Zr4Ag (I4/m) / r2SCAN meta-GGA / volume per atom: 22 Å³/atom